Computed values

formula & case & theory & remark & impurity segregation energy at its preferred segregation site, relative to its preferred site in bulk copper (negative if bound) [eV] \\
\hline
Co at the Σ13 (320)[001] symmetric tilt grain boundary in fcc Cu & 1.45 solute atoms per nm² & DFT (r2SCAN) & this method missed its lab check; the solute's site lies off the boundary plane & -0.01 \\